Calculated properties

Stillinger-Weber (force field) predicts that orthorhombic CdZn4Se4Te (space group Imm2, #44) has a bulk modulus of 65 GPa. PET-OMAD-S (machine-learned potential) predicts that triclinic Mg2BeHgZn2Te3S3 (space group P1, #1) has a bulk modulus of 53 GPa. PET-OMat-S (machine-learned potential) predicts that Lu2RhNi (space group P4/mmm) has a bulk modulus of 106 GPa. PET-MAD-S 1.6 (machine-learned potential) gives La6AsP2Sb3 (space group C2/m) a bulk modulus of 54 GPa. PET-OMAD-S (machine-learned potential) predicts that cubic TiMo3 (space group Fm-3m, #225) has a bulk modulus of 215 GPa. PET-OMAD-S (machine-learned potential) gives In4BP5 (space group R3m) a bulk modulus of 71 GPa. PET-OMat-S (machine-learned potential) gives tetragonal LaZr2Ni (space group P4/mmm, #123) a bulk modulus of 65 GPa. PET-OMAD-S (machine-learned potential) gives orthorhombic Hg3S2Te (space group Imm2, #44) a bulk modulus of 50 GPa. DFT-HSE06 gives tetragonal BaAuPb3 (space group I4mm, #107) a bulk modulus of 43 GPa. DFT-r2SCAN gives tetragonal NbVMo2 (space group P4/mmm, #123) a bulk modulus of 229 GPa. DFT-HSE06 gives hexagonal ScPt2Zn3 (space group P6/mmm, #191) a bulk modulus of 138 GPa. DFT-r2SCAN gives cubic Ba2Ge (space group Fm-3m, #225) a bulk modulus of 21 GPa. PET-OMat-S (machine-learned potential) predicts that LaYC4 (space group Cmmm) has a bulk modulus of 101 GPa. PET-OMat-S (machine-learned potential) gives monoclinic AgPbInS3 (space group Cm, #8) a bulk modulus of 38 GPa. SevenNet-0 (machine-learned potential) predicts that monoclinic Sr2O5I (space group C2, #5) has a bulk modulus of 59 GPa. DFT-PBEsol gives SbSAt (space group P21/m) a bulk modulus of 13 GPa. DFT-PBEsol predicts that tetragonal YPt3P (space group P4mm, #99) has a bulk modulus of 190 GPa. PET-OMat-S (machine-learned potential) gives tetragonal MgZrRh (space group P4/nmm, #129) a bulk modulus of 83 GPa. PET-MAD-S 1.6 (machine-learned potential) predicts that tetragonal ZrPdIn2 (space group P4/mmm, #123) has a bulk modulus of 104 GPa. DFT-PBEsol predicts that rhombohedral NaTiFeBiO6 (space group R3, #146) (remark: doubtful) has a bulk modulus of 129 GPa. DFT-PBEsol predicts that tetragonal La3ZnGa2 (space group P4/mmm, #123) has a bulk modulus of 55 GPa. DFT-PBEsol gives rhombohedral Zn3Al2Se6 (space group R3, #146) a bulk modulus of 45 GPa. MACE-MPA-0 (machine-learned potential) predicts that tetragonal RuRh3Al4 (space group P4/mmm, #123) has a bulk modulus of 203 GPa. PET-OMat-S (machine-learned potential) predicts that rhombohedral Cd3MnSe4 (space group R3m, #160) (remark: not the ground state) has a bulk modulus of 45 GPa. HISS+SOC gives monoclinic InGaAl2P2Sb2 (space group Pm, #6) a bulk modulus of 70 GPa. DFT-PBEsol gives trigonal Pb6STe5 (space group P-3m1, #164) a bulk modulus of 47 GPa. DFT-PBEsol predicts that rhombohedral Nb6C3N (space group R3, #146) has a bulk modulus of 278 GPa. DFT-PBEsol gives tetragonal SrTiPt2In (space group I-4m2, #119) a bulk modulus of 107 GPa. PET-OMat-S (machine-learned potential) gives cubic YScZnAg (space group F-43m, #216) a bulk modulus of 68 GPa. PET-OMat-S+D3(BJ) (machine-learned potential) gives orthorhombic CdHg2Zn3S6 (space group Pmm2, #25) a bulk modulus of 66 GPa. DFT-PBEsol gives K6B2AsP3 (space group P1) a bulk modulus of 20 GPa. EAM (force field) gives orthorhombic Pd3PtAg4 (space group C222, #21) a bulk modulus of 157 GPa.